DFT results

compound & space group & theory & remark & compression modulus [GPa] \\
\hline
YAlB & Cmcm & PET-OMat-S (machine-learned potential) & - & 81 \\
Zn₃MgNa₂Rb₂As₄ & Fmm2 & PBEsol & - & 25 \\
BiScBa₂O₆ & R3̄ & HSE06 & doubtful: the cell is unstable against strain in DFT & 140 \\
InAlAg₂O₄ & C2/m & r2SCAN & - & 145 \\
Ti₂CaSrN₄ & P4mm & PBEsol & - & 137 \\
AlFe₂Si & P4/mmm & MACE-MPA-0 (machine-learned potential) & - & 226 \\
VTiTa₃N₅ & P3m1 & PBEsol & - & 336 \\
CuCaBN & P4/nmm & PET-OMAD-S (machine-learned potential) & - & 119 \\
RuTi₂Zr₂ & R3̄m & MACE-MPA-0 (machine-learned potential) & - & 130 \\
Al₂Nb₃Ti₃C₄ & P3̄m1 & PBEsol & - & 188 \\
Ag₂RuSc₂ & I4/mmm & PBEsol & - & 122 \\
CdCaO₂ & Pnma & LDA & doubtful: the cell is unstable against strain in DFT & 132 \\